Simulation summary

Q: What does rev-vdW-DF2 give for the reaction ring-C6* → chain-C6* on Mo(321) (chain-C6: a chain of bare carbon atoms, ring-C6: a ring of bare carbon atoms) (remark: this method missed its lab check)?
A: The activation barrier from the adsorbed reactant is 0.45 eV.

Q: What does r²SCAN+rVV10//rev-vdW-DF2 give for the reaction AlHF* → AlF* + H* on Ru(0001) (remark: the same calculation in rev-vdW-DF2 missed its lab check)?
A: The activation barrier from the adsorbed reactant is 0.05 eV.